Compound; System; Functional; Remark; Result
CH₃CH₂OH(ads) → CH₂CH₂OH(ads) + H(ads) on Ru(0001) at a F precoverage of 11.8 nm⁻²; surface cell area 1.02 nm²; r2SCAN+rVV10//rev-vdW-DF2; "the same calculation in rev-vdW-DF2 missed its lab check on clean surfaces' barriers; the barrier may be too high, as the path starts above the reactants' lowest state"; "barrier height from the adsorbed reactant to the transition state 1.56 eV; reverse activation barrier from the separately adsorbed products 0.11 eV; transition-state energy relative to that on the clean surface, both referenced to the gas phase 0.36 eV"
surface reaction HCHO(ads) → CH₂(ads) + O(ads) on Ir(111) precovered with 1.9 ethylcyclopentadienyl groups per nm²; surface cell area 1.61 nm²; optB88-vdW//rev-vdW-DF2; the same calculation in rev-vdW-DF2 missed its lab check on clean surfaces' barriers; barrier height from the adsorbed reactant to the transition state 0.95 eV